Simulation summary

TaAg3 (P4/mmm) was studied in EAM (force field) (remark: doubtful: the cell and its end members may not have kept one structure), where its energy of mixing from Ta and Ag in the Im-3m structure equals 283.7 meV/atom.